First-principles data

An O atom (bonded to 1 In, 1 Ga and 1 Zn; to 1 In and 2 Ga without the defect; 1.71 Å from the defect) at interstitial H (charge +1; as a hydroxyl; nearest metals Ga at 2.4 Å, In at 2.6 Å, In at 2.9 Å, Zn at 3.0 Å and Ga at 3.1 Å) in amorphous 2:3:1 indium-gallium-zinc oxide was studied in HSE06 on r2SCAN geometries (remark: such values missed their lab check; a learned potential made the glass; includes a lasting rearrangement of the glass), where its C_Q (e²qQ/h) of ¹⁷O equals 3.46 MHz. Within HSE06 on r2SCAN geometries, an O atom (bonded to 1 In and 3 Zn at 1.97 to 2.10 Å) in amorphous In-Ga-Zn oxide (In:Ga:Zn = 1:3:6) (defect-free, quenched sample 1) (remark: such values missed their lab check; a learned potential made the glass; the sign means little, as η is near 1) is found to have a C_Q (e²qQ/h) of ¹⁷O of -2.51 MHz. Within HSE06 on r2SCAN geometries, an O atom (bonded to 2 In and 1 Ga at 1.90 to 2.14 Å) in amorphous 2:1:1 indium-gallium-zinc oxide (defect-free, melt-quenched sample 3) (remark: such values missed their lab check; a learned potential made the glass) is found to have a C_Q (e²qQ/h) of ¹⁷O of 4.28 MHz. An O atom (bonded to 3 In and 1 Zn; 3.58 Å from the defect) at an O vacancy holding two H (charge 0; as two H on metals; the missing O was bonded to 1 In and 3 Zn; nearest metals Zn at 2.1 Å, Zn at 2.1 Å, Zn at 2.3 Å, In at 2.3 Å and Zn at 3.2 Å) in amorphous In-Zn oxide (In:Zn = 1:3) was studied in LAK on r2SCAN geometries (remark: such values missed their lab check; a learned potential made the glass), where its C_Q (e²qQ/h) of ¹⁷O equals 3.18 MHz. Within HSE06 on r2SCAN geometries, an O atom (bonded to 1 In, 1 Ga and 1 Zn at 1.78 to 2.07 Å) in amorphous InGaZnO4 (defect-free, quenched sample 1) (remark: such values missed their lab check; a learned potential made the glass) is found to have a C_Q (e²qQ/h) of ¹⁷O of 5.25 MHz. Within r2SCAN, an O atom (neighbours Zn at 1.90 Å (which has 4 O), Zn at 2.00 Å (4 O), Zn at 2.00 Å (3 O), In at 2.37 Å (6 O); 3.14 Å from the defect) at interstitial H (charge -1; as H on metal; nearest metals Zn at 1.7 Å, Zn at 1.9 Å, Zn at 2.3 Å, Zn at 2.6 Å and Zn at 3.1 Å) in amorphous indium-zinc oxide (1:5 In:Zn) (remark: such values missed their lab check; a learned potential made the glass; usually not the lowest form at this charge) is found to have a C_Q (e²qQ/h) of ¹⁷O of 5.50 MHz and an electric field gradient asymmetry parameter of 0.24. Within HSE06 on r2SCAN geometries, an O atom (bonded to 1 Ga and 2 Zn; 2.76 Å from the defect) at an O vacancy (charge +2; the missing O was bonded to 1 In, 1 Ga and 1 Zn; nearest metals Zn at 2.4 Å, In at 2.9 Å, Ga at 3.2 Å, Ga at 3.3 Å and Ga at 3.4 Å) in amorphous In-Ga-Zn oxide (In:Ga:Zn = 1:3:2) (remark: such values missed their lab check; a learned potential made the glass) is found to have a C_Q (e²qQ/h) of ¹⁷O of -5.08 MHz. An O atom (bonded to 1 In and 2 Zn at 1.84 to 2.05 Å) in amorphous indium-zinc oxide (1:2 In:Zn) (defect-free, melt-quenched sample 1) was studied in LAK on r2SCAN geometries (remark: such values missed their lab check; a learned potential made the glass), where its C_Q (e²qQ/h) of ¹⁷O equals 4.44 MHz. An O atom (bonded to 4 In; 3.25 Å from the defect) at an O vacancy (charge 0; the missing O was bonded to 3 In; nearest metals In at 1.9 Å, In at 2.4 Å, In at 3.1 Å, In at 3.7 Å and In at 3.8 Å) in In2O3 in the amorphous phase was studied in HSE06 on r2SCAN geometries (remark: such values missed their lab check; a learned potential made the glass; the structure isn't a minimum in HSE06; it may ionize in a larger cell; includes a lasting rearrangement of the glass), where its C_Q (e²qQ/h) of ¹⁷O equals -3.22 MHz. An O atom (bonded to 3 In and 1 Zn at 2.06 to 2.31 Å) in amorphous 4:1:1 indium-gallium-zinc oxide (defect-free, melt-quenched sample 1) was studied in HSE06 on r2SCAN geometries (remark: such values missed their lab check; a learned potential made the glass), where its C_Q (e²qQ/h) of ¹⁷O equals 3.11 MHz. Within r2SCAN, an O atom (bonded to 4 Zn; 3.17 Å from the defect) at an O vacancy (charge +2; the missing O was bonded to 1 In, 1 Ga and 2 Zn; nearest metals Zn at 2.0 Å, Zn at 2.3 Å, In at 2.6 Å, Ga at 2.6 Å and In at 3.3 Å) in amorphous In-Ga-Zn oxide (In:Ga:Zn = 3:1:2) (remark: such values missed their lab check; a learned potential made the glass) is found to have a C_Q (e²qQ/h) of ¹⁷O of -1.44 MHz and an electric field gradient asymmetry parameter of 0.74. An O atom (bonded to 3 Ga; 2.75 Å from the defect) at an O vacancy (charge +2; the missing O was bonded to 3 Ga; nearest metals Ga at 2.1 Å, Ga at 2.1 Å, Ga at 2.3 Å, Ga at 2.7 Å and Ga at 3.1 Å) in amorphous Ga2O3 was studied in HSE06 on r2SCAN geometries (remark: such values missed their lab check; a learned potential made the glass), where its C_Q (e²qQ/h) of ¹⁷O equals 6.28 MHz. An O atom (bonded to 3 In; 3.14 Å from the defect) at interstitial H (charge +1; as a hydroxyl; nearest metals Zn at 2.4 Å, In at 2.6 Å, Ga at 2.7 Å, In at 3.1 Å and In at 3.1 Å) in amorphous In-Ga-Zn oxide (In:Ga:Zn = 3:1:1) was studied in HSE06 on r2SCAN geometries (remark: such values missed their lab check; a learned potential made the glass), where its C_Q (e²qQ/h) of ¹⁷O equals 4.18 MHz. Within HSE06 on r2SCAN geometries, an O atom (bonded to 3 In; 2.45 Å from the defect) at an O vacancy (charge 0; the missing O was bonded to 3 In and 1 Ga; nearest metals Ga at 1.7 Å, In at 2.0 Å, In at 2.5 Å, In at 2.7 Å and In at 3.2 Å) in amorphous indium-gallium oxide (1:1 In:Ga) (remark: such values missed their lab check; a learned potential made the glass; it may ionize in a larger cell) is found to have a C_Q (e²qQ/h) of ¹⁷O of 5.10 MHz. Within r2SCAN, an O atom (bonded to 2 In and 1 Ga; 2.59 Å from the defect) at interstitial H (charge -1; as H on metal; nearest metals Ga at 1.6 Å, Ga at 2.4 Å, Zn at 2.4 Å, Zn at 2.9 Å and In at 3.2 Å) in amorphous In-Ga-Zn oxide (In:Ga:Zn = 5:1:6) (remark: such values missed their lab check; a learned potential made the glass; usually not the lowest form at this charge) is found to have a C_Q (e²qQ/h) of ¹⁷O of 5.14 MHz and an electric field gradient asymmetry parameter of 0.60. An O atom (bonded to 3 In and 1 Ga; 2.99 Å from the defect) at an O vacancy (charge +2; the missing O was bonded to 3 In and 1 Ga; nearest metals In at 2.2 Å, Ga at 2.3 Å, In at 2.3 Å, In at 2.8 Å and Ga at 3.1 Å) in amorphous In-Ga oxide (In:Ga = 3:1) was studied in LAK on r2SCAN geometries (remark: such values missed their lab check; a learned potential made the glass), where its C_Q (e²qQ/h) of ¹⁷O equals 2.89 MHz.